With DFT-r2SCAN, we obtain for Pd5PtCu4 (P4/mmm) (remark: metallic, and in good metals electrons carry most of the heat) a bulk over shear modulus of 3.71, a longitudinal sound speed of 4.58 km/s, a transverse sound speed of 2.04 km/s, a mean sound speed of 2.30 km/s, a Debye temperature of 287 K and a minimum lattice thermal conductivity of 0.84 W/(m K). With r²SCAN+rVV10, we obtain for Sc4ZrSb5 (Immm) (remark: metallic, and in good metals electrons carry most of the heat) a bulk over shear modulus of 1.73, a longitudinal sound speed of 4.86 km/s, a transverse sound speed of 2.78 km/s, a mean sound speed of 3.08 km/s, a Debye temperature of 314 K and a minimum lattice thermal conductivity of 0.68 W/(m K).